a single Cu adatom at an A step (with a square microfacet), with In in every second site of its edge, of Cu(111) was studied in r²SCAN+rVV10 (remark: this method missed its lab check on metal adatoms; the added element's arrangement is assumed; one such structure, met by chance), where its adsorption energy referenced to the free atom, for the incorporated or reconstructed state equals -4.074 eV.